{"formula": "Ag₂HgGeTeS₃", "sg": "P1, no. 1", "case": "element: Ge", "xc": "r2SCAN+rVV10, harmonic", "1D u_rms(Ge) at 298 K (r2SCAN+rVV10) [angstrom]": 0.1155}